DFT results

Crystal & Space group & System & Method & Remark & Result & experimental value \\
\hline
BiSb$_{3}$Se$_{3}$Te$_{3}$ & - & isolated sheet, +2.4% equibiaxial in-plane strain & GLLB-SC & - & electron effective mass m* 0.12 m_0 & - \\
potassium pentafluoromanganate(III) (K$_{2}$MnF$_{5}$) & C2/m, No. 12 & - & PBE+U & - & formation enthalpy -3.0 eV per atom & - \\
TaNbN$_{2}$ & C2/m, No. 12 & - & rSCAN & - & mean density of states in a window of roughly ±0.2 eV centred on E$_{F}$ 0.338 states/eV per atom & - \\
Li$_{2}$NiIn & F$\bar{4}$3m, No. 216 & (111) biaxial strain, ε$_{∥}$ = +2.4%, ε$_{⊥}$ = 0 & r2SCAN & - & mean density of states in a window of roughly ±0.2 eV centred on E$_{F}$ 0.457 states/eV per atom; mean carrier speed at the Fermi energy 6.940 10⁵ m/s & - \\
V$_{2}$W$_{3}$N$_{5}$ & P$\bar{6}$m2, No. 187 & [0001] axis strained uniaxially by +1.2% & PBE & - & average lateral strain -0.264 % & - \\
MoReS2Se2 & P3m1 & - & PBEsol & doubtful: it includes the strain energy of another functional's geometry & formation enthalpy -0.5 eV per atom & - \\
BiSbSeTe2 & C2/m & C2/m order with 56% unlike pairs & PET-OMat-S+D3(BJ) (machine-learned potential) & - & volume 31 Å^3/atom & - \\
Eu$_{3}$In$_{2}$O$_{5}$F$_{2}$ & I4/mmm, No. 139 & - & LDA+U & - & largest local spin magnetic moment μ$_{spin}$ 6.777 Bohr magnetons & - \\
YVO$_{3}$ & P6$_{3}$/mmc, No. 194 & - & r2SCAN & doubtful: it includes the strain energy of another functional's geometry & ΔE (vs. Pnma phase) 124.3 meV atom⁻¹ & - \\
CdZn$_{3}$S$_{3}$Se & R3m, No. 160 & (0001) biaxial strain, ε$_{∥}$ = +3%, ε$_{⊥}$ = 0 & PBEsol & doubtful & average high-frequency dielectric constant 6.649; mean long-wavelength refractive index 2.579 & - \\
C40 chromium disilicide & P6$_{2}$22, No. 180 & at a pressure of 4.5 GPa & GW (G0W0 from PBE) & - & calculated minimum direct band gap 0.727 eV & CrSi2 (P6222) at ambient pressure: smallest direct gap = 0.67 eV (optical absorption) \\
Ge3SiO8 & P2 & +3% uniaxial strain along [100] & rigid-ion Morse (force field) & - & volume 9 Å^3/atom & - \\